compound; symmetry; method; average volume per atom [Å³ per atom]
Al2GaAs3; P3m1; DFT (PBEsol); 23
Hf₂SnSiO₈; I4̄m2; LAK; 12
BiSbSe₂Te; R3m; DFT-LDA; 28
InGaNSb; P222₁; DFT (PBE); 22